DFT results

elementary step RuOF* → RuO* + F* on Zn-covered Ru(0001) with 13.8 preadsorbed Zn atoms per nm², supercell area of 1.02 nm² by harmonic transition-state theory on RPBE//rev-vdW-DF2 → log10 of the forward rate coefficient in s⁻¹ at 200 °C 11.5, log10 of the forward rate coefficient in s⁻¹ at 300 °C 11.8, log10 of the forward rate coefficient in s⁻¹ at 400 °C 11.9
Mo(321): N2* → 2 N* by harmonic transition-state theory on r2SCAN+rVV10//rev-vdW-DF2 (remark: the same calculation in rev-vdW-DF2 missed its lab check on barriers) → log10 of the forward rate coefficient in s⁻¹ at 200 °C 10.9, log10 of the forward rate coefficient in s⁻¹ at 300 °C 11.3, log10 of the forward rate coefficient in s⁻¹ at 400 °C 11.6, log10(k_rev/s⁻¹) at 300 °C, per site at unit coverages -3.8, log10 of the reactive uptake coefficient per gas-surface collision at T = 300 °C 0.0